Calculated properties

According to SevenNet-0 (machine-learned potential), trigonal Rb2PtC2 (P-3m1) has a B0 of 28 GPa.
According to LDA, zinc-blende hafnium mononitride has an electronic density of states near the Fermi level (within about 0.2 eV) of 0.322 states/eV per atom and an average Fermi velocity of 7.348 10⁵ m/s.
At the GGA-PBEsol level, cubic K2WAgBr6 (Fm-3m) shows a ΔHf of -0.8 eV per atom.
According to GGA-PBEsol, B20 cobalt monosilicide (ε_biax = +1% in the (001) plane, all other strains zero) has a mean nearest-neighbor separation of 2.317 Å, a d_min(Si–first shell) of 2.317 Å and a distance from silicon to the furthest atom in its first coordination sphere of 2.750 Å.